First-principles data

TaSi (P-6m2) by HSE12s+SOC -> volume per atom 15.7 Å³/atom
TeAsI (P3m1) by SCAN+rVV10 -> volume per atom 31.8 Å³/atom
WTa5 (P4/mmm) by HSE12+SOC -> volume per atom 17.8 Å³/atom
Zn3Mg2O5 (Cm) by hybrid DFT (HSE06) -> lowest zone-center optical phonon frequency (negative if imaginary) 114.1 cm-1
NiCoTa (Imma) by DFT-PBEsol (remark: doubtful: the cell and its end members may not have kept one structure) -> ΔH_mix relative to TaCo2 (Fd-3m) and TaNi2 (Fd-3m) -7.269 meV/atom
SnGe (P-3m1), at 2 GPa by MACE-MPA-0 (machine-learned potential) -> volume per atom 28.5 Å³/atom
Mg2LaNbO6 (I4/m) by MN12-SX -> calculated band gap 2.80 eV
CaZn2Si2 (I4/mmm) by DFT (r2SCAN) -> volume per atom 17.9 Å³/atom
SnSTe (P63mc) by rVV10 -> unit-cell parameter a 3.997 angstrom, lattice parameter c 12.03 angstrom, density ρ 5.553 g/cc, mean nearest-neighbor separation 2.812 angstrom
BaNi2Si (Pmmn) by SevenNet-l3i5 (machine-learned potential) -> heat of formation -0.51 eV per atom
SnPb3O (Pm-3m) by hybrid DFT (HSE06) -> heat of formation -0.21 eV per atom
RuSr2N2 (I4/mmm) by PBEsol+DMFT -> largest long-lived d-shell local moment in the paramagnetic state 0.111 μ_B, maximum equal-time d-shell moment 1.354 μ_B, mass enhancement factor 1.101
Rb2CsP (Fm-3m) by hybrid DFT (HSE06) -> heat of formation -0.11 eV per atom
MnFeAgAl3 (I4/mmm) by hybrid DFT (HSE06) -> calculated band gap 0.00 eV
AlAg2Y3 (P4/mmm) by hybrid DFT (HSE06) -> calculated band gap 0.00 eV
CdPb5Se3Te3 (P3m1) by PBEsol0 -> second-order elastic constant C33 75.89 GPa, second-order elastic constant C44 31.32 GPa, polycrystalline Poisson's ratio ν (Hill average) 0.324, longitudinal sound speed in the polycrystalline material 3.151 km/s, shear sound speed (polycrystalline) 1.607 km/s, Debye temperature from elastic wave velocities 173.4 K
InAl4NAs4 (R3m), on the lattice of InGa4NAs4 by DFT (r2SCAN) -> lowest zone-center optical phonon frequency (negative if imaginary) 46.79 cm-1
SrCaLi (P4/nmm) by PET-MAD-S 1.6 (machine-learned potential) -> lowest zone-center optical phonon frequency (negative if imaginary) 64.00 cm-1
Al2GaZr (I4/mmm) by DFT (LDA) -> volume per atom 16.8 Å³/atom
CuAuTa (P-6m2) by DFT-PBEsol -> room-temperature resistivity 13.0 μΩ-cm
Al2CuAgS4 (I-42m) by DFT (LDA) -> lowest zone-center optical phonon frequency (negative if imaginary) 71.83 cm-1
LaPtI (P-3m1), +2.25% biaxial strain in the (0001) plane by r²SCAN+D3(BJ) -> volume per atom 33.1 Å³/atom
SrRaF2 (R-3m) by r²SCAN+rVV10 -> mean density of states in a window of roughly ±0.2 eV centred on E_F 0.234 states/eV per atom, mean magnitude of the group velocity on the Fermi surface 2.916 10⁵ m/s
Ga2CaSe2Te2 (Cccm) by DFT (r2SCAN) -> lowest zone-center optical phonon frequency (negative if imaginary) 35.23 cm-1, ε_∞ (isotropic average) 7.377, long-wavelength index of refraction (isotropic average) 2.716